Calculated properties

crystal	space group	system	method	result
rhombohedral Ga3N2P	R3	Mn at the Ga position (next to 3 N and 1 P), 1/24 substitution	DFT (r2SCAN)	computed gap between filled and empty levels 0.278 eV
rhombohedral RbZn4P3	R-3m	C at the P position (4-fold site), 1/12 substitution	DD-r²SCANH	computed gap between filled and empty levels 0.000 eV
monoclinic AlSn5Ge8Te14	Cm	middle dopant pair	hybrid DFT (HSE06)	computed gap between filled and empty levels 0.000 eV
cubic cesium hexabromouranate(IV)	Fm-3m	-	hybrid DFT (HSE06)	computed gap between filled and empty levels 3.019 eV; largest spin moment on one atom 2.046 μB
monoclinic HfSnS4	C2/m	Sb at the Sn position, 1/6 substitution	rev-vdW-DF2	computed gap between filled and empty levels 0.000 eV
orthorhombic FeAl2	Fddd	-	DFT (LDA)	computed gap between filled and empty levels 0.123 eV
stannite CZTSe	-	Bi at the Cu position, 1/10 substitution	DFT (LDA)	computed gap between filled and empty levels 0.000 eV
orthorhombic InGa4As2Sb3	F222	Zn at the Ga position (site 2 of 2), 1/12 substitution	DFT (r2SCAN)	computed gap between filled and empty levels 0.000 eV
tetragonal tantalum arsenide	I41md	Cd at the Ta position, 10% Cd substitution	mBEEF	computed gap between filled and empty levels 0.000 eV
M-yttrium tantalate	-	Au at the Ta position, 1/4 substitution	r²SCANh	computed gap between filled and empty levels 2.635 eV
orthorhombic Hg3SeTe2	Imm2	-	GAM	computed gap between filled and empty levels 0.000 eV
Pb6S2SeTe3	C2	neutral S vacancy (site 2 of 2), 36-atom cell	DFT (LDA)	computed gap between filled and empty levels 0.000 eV
Cs2PdSeTe	Cm	Bi substituting for Te, 1 in 7	DFT (PBEsol)	computed gap between filled and empty levels 0.107 eV
Mg2AgInSe4	Cm	-	DFT (PBEsol)	computed gap between filled and empty levels 0.129 eV
cubic KYRuH6	F-43m	neutral Y vacancy, 72-site supercell	DD-r²SCANH	computed gap between filled and empty levels 1.505 eV; net spin moment of the cell 3 μB; largest spin moment on one atom 0.393 μB
monoclinic SnGe7Se3Te5	Pm	P at the Te position (site 2 of 5), 1/10 substitution	DFT (PBEsol)	computed gap between filled and empty levels 0.000 eV